[PBEsol] yttrium scandium selenide YScSe₂ (space group No. 123), Te incorporated on the Se sublattice (next to 2 Sc and 4 Y), 1/16 substitution: near-Fermi-level density of states (DOS, window half-width ≈ 0.4 eV) = 0.594 states/eV per atom